Task: estimate the ωB97M-V/C-PCM//B3LYP-D4 result for the aqueous oxidation of the Si-H bond of SiH2F-H by H2O2 (3 further explicit waters, etchant at 1 mol/L, an alternative to the lowest path found, multistep oxidation) (remark: this method missed its lab check; rough, as a constrained structure stands in for a saddle).
Answer: effective activation Gibbs energy at 25 °C (maximum rise above the lowest preceding minimum, reactants included) 108.1 kJ/mol

Task: estimate the r2SCAN-D4/SMD//B3LYP-D4 result for the cleavage of the Si–O bond by aqueous H2F3⁻ in the Si(OH)3-OSiH3 cluster model of SiO2 (plus 3 explicit H2O, etchant conc. 1 M, proceeding associatively) (remark: this method missed its lab check).
Answer: effective activation Gibbs energy at 25 °C (maximum rise above the lowest preceding minimum, reactants included) 49.6 kJ/mol and log10 of the Eyring rate constant per bond (s⁻¹) at 25 °C and 1 M etchant 4.1